DFT results

palladium silver fluoride (PdAg₂F₅) (#2), neutral Pd vacancy (V_Pd), 32-atom supercell, referenced to the pure elements by r2SCAN+D3(BJ)-ATM → E_f 2.52 eV
MoTaS₃Te (#10) by rVV10 → density of states N(E) averaged over approximately EF ± 0.4 eV 0.510 states/eV per atom
hafnium aluminum carbide (HfAlC₂) (#123), (110) face, 9.0-Å-thick slab by MGGAC (remark: doubtful) → density of states N(E) averaged over approximately EF ± 0.2 eV 0.554 states/eV per atom
W₃NbSSe₇ (#6), neutral W vacancy (V_W) (site 3 of 3), 24-atom supercell, referenced to the pure elements by r2SCAN+rVV10 → E_f 4.61 eV